Simulation summary

At the WC level, Ca$_2$Hf$_3$Ir$_4$Zr (space group C222) (remark: doubtful: it includes the strain energy of another functional's geometry) shows a formation energy of -0.7 eV per atom.
At the r2SCAN level, a neutral Rb vacancy (6-fold site) in Rb4PbBr6 (space group R-3c) (44-atom cell, from the pure elements) shows a formation energy of 4.4 eV.
According to r2SCAN, the neutral point defect V$_{\mathrm{Pt}}$ (next to 3 Ge and 10 Pt) in GePt$_5$ (space group C2/m) (36 atoms/cell) has a mean outward shift of the defect site's first shell of neighbours of -0.101 Å and a largest shift of a host atom of 0.898 Å.
According to HSE06, Fe3Al2 (space group Fdd2) has a net magnetic moment of 1.5 μB per atom.
According to r2SCAN, a neutral Cu vacancy in ScCuB (space group Cmcm) (30-atom cell) has a mean outward shift of the defect site's first shell of neighbours of 0.013 Å and a largest shift of a host atom of 0.106 Å.
At the PET-OMat-S (machine-learned potential) level, Co$_2$Cu$_3$Ni$_4$Pt (space group C2) shows a transverse speed of sound in a polycrystal of 2.701 km/s and an elastic Debye temperature of 397.5 K.
According to v2-sregTM, Bi substituting for Ge in BaSrGeSe4 (space group P21/m) (1 in 4) has a net spin moment of the cell of 0.998 μB and a largest spin moment on one atom of 0.167 μB.
According to PBEsol, PtTiZr$_4$ (space group Amm2) has a volume of 20 Å³ per atom.
According to r2SCAN+D3(BJ), LiNa$_2$PSe$_4$(100) (space group I$\bar{4}$) (14.2 Å thick) has an ionization potential of 5.8 eV.
According to PET-OMat-S (machine-learned potential), the point defect Bi$_{\mathrm{Se}}$ in AgMgO$_6$Se$_2$ (space group C2/m) (site fraction 1/6) has a substitution energy of 0.9 eV.
According to r2SCAN, the neutral point defect V$_{\mathrm{Pd}}$ (site 1 of 4) in AuPd$_9$Sn$_2$ (space group P4/mmm) (vs. pure elements, 24 atoms/cell) has a formation energy of 1.2 eV.
According to PBEsol, the neutral point defect V$_{\mathrm{Ni}}$ in CrNiPdPt (space group F222) (vs. pure elements, 32 atoms/cell) has a formation energy of 1.3 eV.
According to PET-MAD-S 1.6+D3(BJ) (machine-learned potential), a 2D form of rhodium(III) bromide (space group C2/m) (3 layers thick) has a cleavage energy of 0.3 J/m².
According to r2SCAN, In substituting for Ge (site 2 of 8) in Co3Ni5Ge8 (space group Pm) (1 in 16) has a substitution energy of 0.9 eV.
According to PBEsol, the point defect Ca$_{\mathrm{Rb}}$ in BaBr$_3$Rb (space group Pmmn) (site fraction 1/6) has a substitution energy of 0.9 eV.
According to HSE06, CaRh$_4$Sn$_2$Y(11$\bar{2}$0) (space group P$\bar{6}$m2) (4.4 Å thick) has a density of states within about 0.2 eV of the Fermi level of 0.516 states/eV per atom.